fluorinated α-Al2O3(0001), with 15.3 bridging F per nm², recoil ejection of O from the surface, momentum imparted along the outward normal to O lying 2.07 Å below the uppermost atom and held to the surface by 4 O-Al bonds, 1.37 nm² surface cell at 0 K by r2SCAN → mean length of its O-Al bonds to the surface (before the kick) 1.91 Å, Bader charge of the kicked O (before the kick) -1.66 e, mean Bader charge of the Al bonded to it (before the kick) 2.52 e